Calculated properties

Crystal & System & Theory & Remark & Common logarithm of the reaction equilibrium constant at 25 °C \\
\hline
aqueous ligand substitution [MoO$_2$(OH)$_2$(H$_2$O)] + C$_6$H$_5$NO$_2$ → [MoO$_2$(C$_6$H$_4$NO$_2$)(OH)(H$_2$O)] + H$_2$O & ligand, in any protonation state: picolinate & PBE0-D3(BJ)/SMD//B3LYP-D4 with 12 explicit outer waters & not checked against measurements, and ωB97M-V/SMD's mean absolute error on binding constants is 1.8 log units; a structure keeps a stray imaginary mode & 5.5 \\
[WO(O$_2$)(OH)$_2$(H$_2$O)$_2$](aq) + H$_2$O$_2$ ⇌ [WO(O$_2$)$_2$(H$_2$O)$_2$](aq) + 2 H$_2$O & ligand, in any protonation state: peroxide & r2SCAN-D4/SMD//B3LYP-D4 with no outer waters & not checked against measurements, and ωB97M-V/SMD's mean absolute error on binding constants is 8.1 log units & 3.6 \\
aqueous ligand substitution [WO$_2$(OH)$_2$(H$_2$O)$_2$] + C$_2$H$_4$O$_2$ → [WO$_2$(C$_2$H$_4$O$_2$)(OH)$_2$(H$_2$O)] + H$_2$O & ligand, in any protonation state: acetate & ωB97M-V/SMD//B3LYP-D4 with 12 explicit outer waters plus a DLPNO-CCSD(T) correction found without them & not checked against measurements, and ωB97M-V/SMD's mean absolute error on binding constants is 1.8 log units & -1.7 \\
[NbO(OH)₃(H₂O)₂](aq) + C₂H₂O₄ ⇌ [NbO(C₂O₄)(OH)(H₂O)₂](aq) + 2 H₂O & ligand, in any protonation state: oxalate & PBE0-D3(BJ)/SMD//B3LYP-D4 with 12 explicit outer waters & not checked against measurements, and ωB97M-V/SMD's mean absolute error on binding constants is 1.8 log units & 9.5 \\